Computed values

According to DFT (PBEsol), Ir₃Mn [P6₃/mmc, no. 194] (remark: not the ground state) has a calculated VBM–CBM gap of 0.00 eV. According to DFT (PBEsol), a nanosheet of WNbS₂Se₂ (both in-plane lattice constants changed by +3%) has a calculated VBM–CBM gap of 0.00 eV. According to DFT (PBE), Rb5NaSe3 [P-62m] has a calculated VBM–CBM gap of 1.13 eV. According to r2SCAN meta-GGA, cubic Ag2O [Pn-3m] has a calculated VBM–CBM gap of 0.24 eV. As measured, it has a band gap of 1.2 eV (300 K). According to PBE+U, HfSn2GeO8 [Pm] (on the lattice of HfTi2GeO8) has a calculated VBM–CBM gap of 2.09 eV. At the GW (G0W0 from PBE) level, C [Fd3̄m, no. 227] (external pressure of 1.5 GPa) shows a calculated VBM–CBM gap of 5.61 eV. In experiments on C (diamond, Fd-3m) at ambient pressure, the band gap is 5.5 eV (bulk). At the GW (G0W0 from PBE) level, Sc₂BN₃ [Immm, no. 71] shows a calculated VBM–CBM gap of 1.13 eV. At the HSE06@PBE level, CaSnS3 [R3m] shows a calculated VBM–CBM gap of 0.77 eV. Measurements on CaSnS3 (orthorhombic, Pnma) find a band gap of 1.72 eV (film). At the MS2 level, Zr₂Al₂O₇ [C2/m, no. 12] (external pressure of 12 GPa) shows a calculated VBM–CBM gap of 3.80 eV. According to PBE0@PBE, GeSiO₄ [P4̄2₁m, no. 113] (external pressure of 2.5 GPa) has a calculated VBM–CBM gap of 5.99 eV. According to PBE+D3, Ga2NAs [P3m1] (-0.5% biaxial strain in the (10-10) plane) has a calculated VBM–CBM gap of 0.00 eV. According to GW (G0W0 from PBE), TiPbO₃ [Pm3̄m, no. 221] (keeping the PbSnO₃ lattice) has a calculated VBM–CBM gap of 2.68 eV.